1. CdNiSe₂ in No. 160, (11-20) surface plane, d_slab = 8.2 Å: r2SCAN meta-GGA (remark: doubtful) electron work function 5.3 eV
2. IrBi2 in P21/c, (010) surface, 10.2 Å film: DFT (PBEsol) electron work function 4.3 eV